First-principles data

LaTh3N4 in Cmmm
functional: the bands' velocities (r2SCAN, with PBEsol's spin-orbit correction)
r2SCAN plasma frequency: 4.88 eV

trigonal GaFe₃Si₂ in #164, double counting: fixed, bands: r2scan, kelvin: 600
functional: r2SCAN+DMFT at 600 K with a fixed double counting
sensitivity of the electrical resistivity to a factor-of-ten decrease in the assumed scattering rate: 87 %